Computed values

amorphous GaF3, reaction GaCl2* + F* + SiCl4(g) → GaCl3* + SiFCl3(g) at a top Ga atom (originally bonded to 5 F), 1.39 nm² cell / r2SCAN+rVV10 (remark: not checked against measurements; a state may be metastable; one site of one small amorphous model) / ΔE_rxn for the ligand-uptake step -0.49 eV
α-AlF3(11-20), reaction Al* + F* + H2(g) → AlH* + HF(g) at a top Al atom (originally bonded to 5 F), 1.39 nm² cell / ωB97M-V//r2SCAN+rVV10 (remark: not checked against measurements) / ΔE_rxn for the ligand-uptake step 1.64 eV
amorphous HfO2 with an unpassivated surface, reaction Hf(Me2amd)* + H(Me2amd)(g) → Hf(Me2amd)2* + H* (on O) (Me2amd = N,N'-dimethylacetamidinate) at a top Hf atom (originally bonded to 5 O), 1.19 nm² surface cell / ωB97M-V//r2SCAN+rVV10 (remark: not checked against measurements; a state may be metastable; one patch of a glass that a learned potential made) / ΔE_rxn for the ligand-uptake step -0.52 eV
fluorinated monoclinic ZrO2(-111), with 18.0 F per nm², reaction Zr(NMe2)3* + F* + HNMe2(g) → Zr(NMe2)4* + HF(g) at a top Zr atom (originally bonded to already come out onto the surface, 6.4 Å from its site, and has 6 F), in a rebuilt form of the surface, 1.33 nm² cell / HSE06-D3(BJ)//r2SCAN+rVV10 (remark: not checked against measurements; a state may be metastable; includes a rearrangement of the surface; the surface has many rebuilt forms, and lower ones may exist; the surface is metastable, as it has a lower form) / ΔE_rxn for the ligand-uptake step 0.79 eV